Formula	Space group	Case	Theory	Result
AuLu₃O₆	P1̄, #2	fixed Lu₃CuO₆ cell	PBEsol	computed band-gap energy 2.06 eV
InScY₂N₄	Cmmm, #65	pressure: 2.5 GPa	r2SCAN	lattice parameter a 6.671 Å; lattice parameter b 9.483 Å; c-axis lattice parameter 3.358 Å; mass per unit volume 6.154 g/cc; avg. NN distance rNN 2.326 Å; shortest Y nearest-neighbour distance 2.369 Å
VGaBa₂O₆	Fm3̄m, #225	fixed Ba₂GaTaO₆ cell	AK13	computed band-gap energy 1.69 eV
Sn₂Si₈GeC	Cm, #8	-	r2SCAN	formation energy per atom 0.18 eV per atom
MgBe2Zn2S5	R3m	-	PBEsol	average volume per atom 17.8 Å³/atom
Sn₂WNb₃	Amm2, #38	-	PBEsol	bulk modulus 178 GPa
AuTa	P4/nmm, #129	-	LAK	average volume per atom 18.3 Å³/atom
AlGaCu₂O₄	Pnnm, #58	-	PBEsol	Debye temperature derived from elastic moduli 540.3 K